DFT results

LaYFe2Si4 [Pm] by DFT (r2SCAN) => partial DOS of La 5d states at E_F per eV and La atom 0.39, partial DOS of La 4f states at E_F per eV and La atom 0.070, partial DOS of Y 4d states at E_F per eV and Y atom 0.39, partial DOS of Fe 3d states at E_F per eV and Fe atom 0.68, partial DOS of Si 3p states at E_F per eV and Si atom 0.15